First-principles data

We ran PBE on Hf2N (P42/mnm) (-1.2% biaxial strain in the (110) plane) and found that its calculated band gap is 0.00 eV.